{"formula": "PuTe", "sg": "Fm-3m", "case": "(110) surface, 8.7 Å film", "xc": "PBEsol", "E_vac − EF [eV]": 3.3}